Calculations on Mn diffusion along the Σ13 (431)[-111] symmetric tilt grain boundary in fcc Cu with RPBE (remark: the same calculation in r2SCAN missed its lab check) yield an activation energy for migration of the Mn–vacancy pair on Cu sites along [-111] of 1.21 eV and an activation energy for migration of the Mn–vacancy pair on Cu sites along [2-57] of 1.21 eV.